Simulation summary

the acid hydrolysis of the Si-N bond in the silicon oxynitride cluster model Si(OSiH3)(NH2)2-NHSiH3 by aqueous H3O⁺ (3 further explicit waters, etchant at 1 mol/L, associative path) was studied in LC-ωPBE-D3(BJ)/SMD//B3LYP-D4 (remark: this method missed its lab check; in ωB97M-V/SMD it lies below a neighboring minimum, so is no barrier from that side), where its Gibbs free energy of the second transition state (H transfer) relative to the separated reactants at 25 °C equals -7.1 kJ mol⁻¹ and its TS3 Gibbs energy vs. free reactants (2 H transfers, 25 °C) equals -6.9 kJ mol⁻¹.
the aqueous Si(NH2)3-N(CH3)SiH3 + HF2⁻ reaction (Si–N cleavage, SiCN cluster model) (3 further explicit waters, etchant at 1 mol/L, associative path) was studied in PBE0-D3(BJ)/SMD//B3LYP-D4 (remark: this method missed its lab check; in ωB97M-V/SMD it lies below a neighboring minimum, so is no barrier from that side), where its Gibbs free energy of the second transition state (H transfer) relative to the separated reactants at 25 °C equals 37.5 kJ mol⁻¹ and its Gibbs energy ΔG of transition state 3 (hydrogen transfer step) with respect to infinitely separated reactants at 25 °C equals 39.9 kJ mol⁻¹.